Within r2SCAN+U, Ga2CrVO6 (R3) is found to have a Ga root mean square displacement (1D RMSD) at 298 K of 0.063 Å, a Cr root mean square displacement (1D RMSD) at 298 K of 0.055 Å, a V root mean square displacement (1D RMSD) at 298 K of 0.058 Å and an O root mean square displacement (1D RMSD) at 298 K of 0.068 Å.

Within r2SCAN, ordered CuGaTe₀.₅Se₁.₅ (C2) is found to have a Cu root mean square displacement (1D RMSD) at 298 K of 0.126 Å, a Ga root mean square displacement (1D RMSD) at 298 K of 0.100 Å, a Te root mean square displacement (1D RMSD) at 298 K of 0.095 Å and a Se root mean square displacement (1D RMSD) at 298 K of 0.096 Å.

GdNHBr (P6₃mc) was studied in r2SCAN+rVV10, where its Gd root mean square displacement (1D RMSD) at 298 K equals 0.089 Å, its N root mean square displacement (1D RMSD) at 298 K equals 0.092 Å, its H root mean square displacement (1D RMSD) at 298 K equals 0.176 Å and its Br root mean square displacement (1D RMSD) at 298 K equals 0.105 Å.

Within r2SCAN+rVV10, Mg₂HgSe₃ (Cc) is found to have a Mg root mean square displacement (1D RMSD) at 298 K of 0.133 Å, a Hg root mean square displacement (1D RMSD) at 298 K of 0.174 Å and a Se root mean square displacement (1D RMSD) at 298 K of 0.127 Å.